First-principles data

[PBE+D3] B6O (R-3m), -3% biaxial strain in the (0001) plane: electron effective mass m* = 0.34 m_e
[PBEsol+D3(BJ)] cubic K3Bi, on the lattice of K3Sb: electron effective mass m* = 0.06 m_e
[PBEsol] Li2AlGaTe4 (I-4): electron effective mass m* = 0.49 m_e
[PBE+D3(BJ)] Na3As-type Na3Sb: electron effective mass m* = 0.07 m_e
[GLLB-SC] calcite (CaCO3), at 20 GPa (remark: doubtful): electron effective mass m* = 3.11 m_e
[vdW-DF-cx] Al2GaN3 (Immm): electron effective mass m* = 0.38 m_e
[r2SCAN] BGaP2 (R3m): electron effective mass m* = 0.31 m_e
[LDA] CuAu-ordered GaAs0.5P0.5 (P-4m2): electron effective mass m* = 0.07 m_e
[GLLB-SC] InAl2N3 (I-4m2), -4.5% biaxial strain in the (001) plane, other dimensions held: electron effective mass m* = 0.29 m_e
[PBE] In2BP3 (I-4m2) (remark: doubtful: the gap is so narrow that the bands may be inverted): electron effective mass m* = 0.12 m_e
[PBEsol] ordered AlP0.5As0.5 (P-4m2), +2% biaxial strain in the (001) plane (remark: doubtful): electron effective mass m* = 0.28 m_e
[PBEsol] hexagonal Li3P (P6_3/mmc), +1.5% biaxial strain in the (11-20) plane, other dimensions held: electron effective mass m* = 0.29 m_e
[PBEsol] 3C-SiC, -0.5% biaxial strain in the (001) plane: electron effective mass m* = 0.29 m_e [measured: unstrained SiC (zincblende, F-43m): electron mass 0.31 m_e]
[PBE] GaScAl2N4 (R-3m): electron effective mass m* = 0.47 m_e
[PBEsol] HfNiGe (F-43m), -1.2% biaxial strain in the (001) plane (remark: doubtful): electron effective mass m* = 0.62 m_e
[revPBE] Rb4Br3F (Pm-3m): electron effective mass m* = 0.42 m_e
[PBE] Cs3Bi (Fm-3m): electron effective mass m* = 0.13 m_e
[PBE] AgNCO (R3m): electron effective mass m* = 0.74 m_e
[PBEsol] Zn2STe (P-4m2), +2.4% biaxial strain in the (001) plane: electron effective mass m* = 0.12 m_e
[PBEsol] CsAu (Pm-3m), -1.2% uniaxial strain along [001] (remark: doubtful): electron effective mass m* = 0.22 m_e
[PBEsol] ordered In0.5Ga0.5N (P3m1), -1.2% biaxial strain in the (0001) plane: electron effective mass m* = 0.05 m_e
[GLLB-SC] antifluorite Li2Se: electron effective mass m* = 0.39 m_e
[PBEsol] ordered Mg0.5Zn0.5Se (R-3m), +2.25% shear strain between [11-20] and [0001] (remark: doubtful: the gap is so narrow that the bands may be inverted): electron effective mass m* = 0.27 m_e
[WC] CdZnS2 (P-4m2): electron effective mass m* = 0.14 m_e
[PBE] HfSiC2 (P3m1), -2.4% uniaxial strain along [1-100], other dimensions held: electron effective mass m* = 0.37 m_e
[LAK] Al3PSb2 (I-4m2), +3.38% shear strain between [001] and [100]: electron effective mass m* = 0.27 m_e
[PBEsol] zinc-blende ZnSe (F-43m), +2% uniaxial strain along [001], other dimensions held: electron effective mass m* = 0.09 m_e [measured: unstrained ZnSe (zincblende, F-43m): electron mass 0.14 m_e (300 K)]
[MS2] ordered Mg0.5Zn0.5Te (P-4m2), -0.5% biaxial strain in the (001) plane: electron effective mass m* = 0.16 m_e
[PBE] PbHCl (P4/nmm), on the lattice of PbFCl: electron effective mass m* = 0.28 m_e
[PW91] antifluorite Rb2Se (Fm-3m): electron effective mass m* = 0.33 m_e
[PBE] KO3Br (R3m): electron effective mass m* = 0.80 m_e
[PBE] MgZn2Se2Te (P3m1), on the lattice of CdZn2Se2Te: electron effective mass m* = 0.11 m_e